Calculated properties

a-In-Zn-O (In:Zn = 1:5) containing an O_i defect (at a site where it rests at charge 0 as a peroxide ion, with O bonded to Zn at 1.99 Å, In at 2.21 Å, and O bonded to Zn at 2.03 Å, In at 2.20 Å, In at 2.47 Å) was studied in hybrid DFT (HSE06) (remark: a learned potential made the glass; not checked against measurements, and a related check on crystals missed; one site in one model), where its (0/2-) level relative to the valence band maximum equals 1.40 eV.

RuAl (Pm$\bar{3}$m, cubic) was studied in PBEsol + non-self-consistent spin-orbit coupling on rescaled r2SCAN geometries (remark: not checked against measurements), where its ballistic conductance per cross-sectional area of the bulk crystal for [10$\bar{1}$] transport at room temperature equals 1.34 ×10¹⁵ S/m².

The recoil ejection of F from the surface of (111) face of silicon with F at a coverage of 5.2 nm⁻² substituting for H in an original termination of one H per outermost atom (outermost F atom with 1 F-Si bond to the surface, 6.702 eV recoil along the outward surface normal, 1.15 nm² cell, 0 K, single trajectory) was studied in r2SCAN molecular dynamics, where its E$_{kin}$,⊥ of the F atom at 6.86 fs equals 4.98 eV, its E$_{kin}$,⊥ of the F atom at 15.21 fs equals 3.06 eV, its E$_{kin}$,⊥ of the F atom at 24.21 fs equals 1.88 eV, its E$_{kin}$,⊥ of the F atom at 37.71 fs equals 1.15 eV, its E$_{kin}$,⊥ of the F atom at 54.21 fs equals 0.81 eV and its E$_{kin}$,⊥ of the F atom at 72.21 fs equals 0.65 eV.

Within HSE06 on r2SCAN geometries, an O atom (bonded to 1 In, 1 Ga and 1 Zn; 3.22 Å from the defect) at an O vacancy holding one H (charge +1; as H on metal; the missing O was bonded to 2 In and 1 Ga; nearest metals In at 2.1 Å, In at 2.2 Å, Ga at 2.9 Å, Zn at 3.8 Å and Zn at 4.1 Å) in amorphous InGaZnO4 of low density (5.53 g/cm³) (remark: such values missed their lab check; a learned potential made the glass) is found to have a ¹⁷O NMR quadrupolar coupling parameter C_Q of -5.46 MHz.

Within r2SCAN+rVV10, the etch step F2(g) → F (on a further Ge) + F (on its neighbour Si and the site's own Ge), with the surface's Si-Ge (the named bond) parted (the first reaction of F2 near the Ge-Si back bond of (*Si)2(*SiF)GeF) on Si$_{0.5}$Ge$_{0.5}$(100)-(2×1) surface, each dimer atom capped by one F (at a site where one Si atom starts bonded to Si at 2.35, Ge at 2.39, Ge at 2.40, Ge at 2.40 Å, 1.22 nm² cell) (remark: one random arrangement of the alloy) is found to have a r‡(F-F), bond cleaved in the reaction of 1.44 Å and a lower bound on the barrier's imaginary frequency along the reaction coordinate at the transition state of 137 1/cm.

the gas-phase protolysis Zn(C2H5)2 + HCOOH → Zn(C2H5)(HCOO) + C2H6 was studied in PW6B95-D3(BJ)//ωB97X-D3(BJ), where its H(products) − H(reactants) at 298 K equals -140.0 kJ mol⁻¹.

CH$_{3}$CH(C)NCHC* dissociation to CH$_{3}$C(C)NCHC* + H* at the (111) surface of nickel was studied in r2SCAN+rVV10//rev-vdW-DF2 (remark: not checked against measurements), where its energy of reaction with all species adsorbed separately equals -0.54 eV.

Within DFT (r2SCAN), the 13 O atoms (those within 4 Å of the defect) at an O vacancy (charge 0; the missing O was bonded to 3 In; nearest metals In at 1.8 Å, In at 1.9 Å, In at 2.7 Å, Zn at 3.0 Å and Zn at 3.3 Å) in a-In-Zn-O (cation ratio In:Zn = 1:1) (remark: not checked against measurements; a learned potential made the glass) is found to have a mean initial-state ΔE$_{B}$(O 1s) relative to the same atoms with no defect of 0.01 eV.

Within harmonic transition-state theory on rev-vdW-DF2, CH$_{3}$C(CH$_{2}$)(CH$_{3}$)N* dissociation to CH$_{3}$C(CH$_{2}$)CH$_{3}$* + N* at the (321) surface of molybdenum (remark: this method missed its lab check on barriers) is found to have a log10 of the rate constant of the forward reaction in s⁻¹ at 200 °C of 4.4, a log10 of the rate constant of the forward reaction in s⁻¹ at 300 °C of 6.0, a log10 of the rate constant of the forward reaction in s⁻¹ at 400 °C of 7.2 and a base-10 logarithm of the per-site reverse rate constant in s⁻¹ at 300 °C and unit coverages of 3.3.

CHNH$_{2}$(ads) → CNH$_{2}$(ads) + H(ads) on C54-TiSi$_{2}$(131) (Si/Ti termination, a < b < c) was studied in r2SCAN+rVV10//rev-vdW-DF2 (remark: not checked against measurements), where its energy of reaction with all species adsorbed separately equals 0.26 eV.

Within RPBE ΔSCF on r2SCAN+rVV10 geometries, a Mo atom (bonded to 6 C, and to 2 Co of the surface) of intact adsorbed Mo(CO)6 on bare Co(0001) (coverage 1.19 per nm²) (remark: its lab check passed, but had no case like this; its calibration, in a metal, may not carry over; at best metastable, as a reacted form is lower; less sure for a transition metal in a compound) is found to have a Mo 3d5/2 BE (vs. E$_{F}$, one-point calibration to experiment) of 227.89 eV.

orthorhombic antipolar Hf$_{0.5}$Zr$_{0.5}$O$_{2}$ (space group No. 61, Pbca) containing germanium on 6.25% of its cation sites (on a (001) polar-phase template at +1% epitaxial strain, in its own energetically favored orientation, one Hf$_{15}$Zr$_{15}$Ge$_{2}$O$_{64}$ quasirandom configuration) was studied in DFT (r2SCAN) (remark: not checked against measurements), where its smallest pseudocubic lattice constant equals 4.962 Å, its intermediate axis length of the pseudocubic unit cell equals 5.079 Å and its longest pseudocubic axis equals 5.355 Å.

An In atom (neighbours O at 2.08, 2.21, 2.25, 2.27 and 2.30 Å; nearest metal Ga at 2.76 Å; 2.13 Å from the defect) with the most spin in its sphere at an O vacancy (charge +1; the missing O was bonded to 1 In, 2 Ga and 1 Zn; nearest metals In at 2.1 Å, Ga at 2.4 Å, Zn at 2.6 Å, Ga at 2.8 Å and Zn at 3.2 Å) in a-In–Ga–Zn–O with cation ratio In:Ga:Zn = 1:4:1 was studied in DFT (r2SCAN) (remark: a learned potential made the glass; this form is never the stable one in HSE06), where its s-channel spin population in the atom's projector augmented-wave sphere equals 0.116 electrons, its l = 1 projected spin population in the atom's PAW augmentation sphere equals 0.079 electrons and its on-site d spin population (PAW sphere) equals 0.009 electrons.

substitutional Zr at a site 4.2 Å below the Ru(0001) surface was studied in BEEF-vdW on rescaled rev-vdW-DF2 geometries (remark: the same calculation in rev-vdW-DF2 missed its lab check on pure metals), where its E$_{sub}$ (Zr replacing Ru, solid Zr and Ru as references) equals -0.33 eV.

Within binary-encounter-Bethe (BEB) theory on Hartree-Fock orbitals with an ωB97M-V threshold, gaseous C6H5Cl (name: chlorobenzene) (remark: not checked against measurements) is found to have a total ionization cross section at an incident electron energy of 10 eV of 0.213 Å², a total ionization cross section at an incident electron energy of 12 eV of 0.890 Å², a total ionization cross section at an incident electron energy of 15 eV of 2.31 Å², a total ionization cross section at an incident electron energy of 20 eV of 5.40 Å², a total ionization cross section at an incident electron energy of 30 eV of 10.1 Å² and a total ionization cross section at an incident electron energy of 50 eV of 14.2 Å².

The reaction Si-O + H2S → Si-SH + H-O of one molecule with one Si-O bond in non-crystalline SiO$_{2}$ (for cleavage of one 1.63 Å bond selected for a low transition-state energy, where the attacked Si has 4 O neighbors and the departing O has 2 Si neighbors, with an Si–O–Si angle of 117°) was studied in transition-state theory on r2SCAN+rVV10 (remark: not checked against measurements; a learned potential made the glass; no tunnelling or back reaction), where its log10(A/s⁻¹) at 900 °C (ZPE term included in A) equals 12.8.